Simulation summary

Q: What does HSE06 hybrid DFT give for CuGa3P2S2 (Pmc21)?
A: The calculated least direct gap is 2.04 eV, the density is 4.20 g/cm³ and the energy above competing phases is 15 meV/atom.

Task: estimate the r2SCAN meta-GGA result for orthorhombic Y₂ThSiON₄ (Cmc2₁).
Answer: shear modulus 52 GPa and Young's modulus 132 GPa

Q: What does HSE06 hybrid DFT give for monoclinic SrGa₄O₇ (C2/c)?
A: The formation energy is -2.19 eV/atom.

Task: estimate the DFT (PBEsol) result for Ni4Ga2Ge5 (R-3m).
Answer: volume 14.5 Å³/atom

Task: estimate the HSE06 hybrid DFT result for triclinic Mg₃Al₄O₉ (P1̄).
Answer: calculated band gap 6.66 eV

Task: estimate the r2SCAN+rVV10 result for rhombohedral Rb₄LiSn₂VO₇ (R3m).
Answer: magnetic moment 0.00 μB/atom

Q: What does r2SCAN meta-GGA give for a (111) slab of monoclinic Sc₂Ti₂O₇ (C2/m)?
A: The ionization potential is 6.93 eV.

Task: estimate the r2SCAN meta-GGA result for orthorhombic Hf₄ZnN₂ (Cmcm).
Answer: shear modulus 120 GPa and Young's modulus 298 GPa

Task: estimate the r2SCAN+rVV10 result for monoclinic KLi₃Si₄O₁₀ (C2/m).
Answer: bulk modulus 56 GPa

Task: estimate the r2SCAN+rVV10 result for a (010) slab of orthorhombic PrOs₂ (Ama2).
Answer: surface energy 2.00 J/m2

Q: What does r2SCAN meta-GGA give for a (112̄0) slab of hexagonal Sr₂Cu₃NbO₆ (P6₃/mcm)?
A: The surface energy is 0.71 J/m2.

Task: estimate the r2SCAN+U result for rhombohedral La₂MgGeO₆ (R3̄).
Answer: calculated band gap 4.89 eV

Q: What does r2SCAN+rVV10 give for LiW3Si6 (P4/nmm)?
A: The bulk modulus is 145 GPa.

Task: estimate the r2SCAN meta-GGA result for Sc4Ti9C11 (C2/m).
Answer: density 4.35 g/cm³, energy above competing phases 26 meV/atom, cohesive energy 6.77 eV/atom and states at Fermi level 0.28 per eV per atom

Task: estimate the r2SCAN+rVV10 result for orthorhombic Ba₃Bi₂O (Cmcm).
Answer: magnetic moment 0.00 μB/atom

Q: What does r2SCAN meta-GGA give for the (001) surface of Y9C3O2NF6 (Cm)?
A: The surface energy is 0.39 J/m2.

Q: What does r2SCAN meta-GGA give for Ir3Sb3Te8 (Cmcm)?
A: The volume is 30.8 Å³/atom.

Q: What does r2SCAN meta-GGA give for GaGeSe (R-3m)?
A: The magnetic moment is 0.00 μB/atom.

Task: estimate the r2SCAN meta-GGA result for tetragonal LaGa₅Sn (P4/nmm).
Answer: density 6.55 g/cm³, cohesive energy 3.41 eV/atom and states at Fermi level 0.269 per eV per atom

Task: estimate the r2SCAN meta-GGA result for RhGe (P21/c).
Answer: bulk modulus 174 GPa

Task: estimate the r2SCAN meta-GGA result for a (101̄) slab of monoclinic Sc₅Zr₂Ta₃Os₁₀ (C2/m).
Answer: work function 3.87 eV

Task: estimate the a fit to the RPA's screening (on r2SCAN's bands) result for trigonal GeSi₃O (P3).
Answer: inverse range of the screening 1.20 Å⁻¹

Q: What does r2SCAN meta-GGA give for a (401̄) slab of monoclinic W₄B₃ (C2/m)?
A: The surface energy is 2.82 J/m2.

Q: What does r2SCAN meta-GGA give for hexagonal Lu₂TaAlC₂ (P6₃/mmc)?
A: The mean surface energy of the equilibrium shape is 1.50 J/m², the flatness of the equilibrium shape is 1, the elongation of the equilibrium shape is 1.08, the sphericity of the equilibrium shape is 0.90 and the formation energy of a 5 nm particle is -0.411 eV per atom.